Simulation summary

NiSi2 in Fm-3m, free-standing 1.97 nm diameter [110] nanowire, 89 atoms per repeat, as Ni30Si59, 300 K, current along the wire by r²SCAN (remark: not checked against measurements; the k-mesh may miscount a channel) → Sharvin conductance 21.1 G₀, specific ballistic conductance Gb/A 0.537 ×10¹⁵ S/m², ballistic conductance per unit area relative to bulk 0.974, fraction of bulk conductivity at the same constant scattering time 0.823
bcc Mo(001) / fcc Ir(001) junction, stacking from bottom to top, 10:13 coincidence cell, strain ≤ 0.8%, close-packed rows rotated by 15° from one crystal to the next by LAK + Landauer transport (remark: the same calculation in r2SCAN missed its lab check; an idealized interface) → resistance-area product 1.53 fΩ m², electron reflection coefficient R (mean), bottom Mo side incidence 62.5 %, mean electron reflectivity seen from the upper Ir 76.8 %, specific Landauer conductance (per unit area) 0.4538 ×10¹⁵ S/m²
C in Fd-3m, Sc on C's site, charge -1, no free-carrier scattering, 1e20 defects/cm³ by PBEsol (partly with r2SCAN force constants) + T-matrix and Boltzmann transport (remark: the same calculation in r2SCAN missed its lab check on dopants that give free carriers; from a small supercell, whose images affect the defect strongly) → mode-averaged phonon-defect scattering rate at ν = 4 THz 310 ns⁻¹, mode-averaged phonon-defect scattering rate at ν = 6 THz 41 ns⁻¹, mode-averaged phonon-defect scattering rate at ν = 8 THz 34 ns⁻¹, mode-averaged phonon-defect scattering rate at ν = 12 THz 92 ns⁻¹, mode-averaged phonon-defect scattering rate at ν = 16 THz 190 ns⁻¹, mode-averaged phonon-defect scattering rate at ν = 24 THz 120 ns⁻¹
monoclinic (P21/c) Hf0.5Zr0.5O2 with Ge on 3.12% of the cation sites and uncompensated vacancies on 3.12% of the O sites, stress-free, one quasi-random Zr16Hf15GeO62 cell by r2SCAN+rVV10 (remark: not checked against measurements) → energy difference from the polar Pca2_1 phase, E − E(Pca2_1) -39.0 meV per formula unit